Computed values

DFT (PBEsol) predicts that a neutral nitrogen vacancy (V_N) in tetragonal Cr1 N2 Ni1 [#122] (32-atom supercell, referenced to the pure elements) (remark: doubtful) has a formation energy of 1.9 eV.